vdW-DF-C09 gives a (100) film of Pt2Pd2Sn (about 9 Å thick ({100} on the underlying tetragonal axes), with Ni for the outermost Pd) a work function of 4.67 eV.
PBEsol predicts that Tl substituting for Hg in Cu2HgSiSe4 (space group Pmn21) (1 in 4) has a substitution energy of 0.36 eV.
HSE06 predicts that a neutral missing titanium atom in TiIrSi (space group P31m, #157) (27-atom cell) (remark: doubtful: the average over energy may be far from the value at the Fermi level itself, and can even change the other way) has a density of states within about 0.4 eV of the Fermi level of 0.356 states/eV per atom.
HSE06 gives a scandium substitutional on copper in chalcopyrite CuInTe₂ (1 in 8) (remark: doubtful: the moment doesn't fit the electron count, so bands are partly filled on this k-mesh) a calculated widest gap near the Fermi level of 0.715 eV, a calculated gap between filled and empty levels of 0.000 eV, a net spin moment of the cell of 0.734 μB and a largest spin moment on one atom of 0.269 μB. As measured, undoped CuInTe2 (chalcopyrite, I-42d) has a band gap of 0.95 eV (298 K).